Calculated properties

Crystal & Symmetry & Functional & Minimum P–P interatomic distance [Å] & dNN(La–P) [Å] & dNN(La–Te) [Å] \\
\hline
orthorhombic LaPTe & No. 62 & r2SCAN+rVV10 & 2.27 & 2.97 & 3.14 \\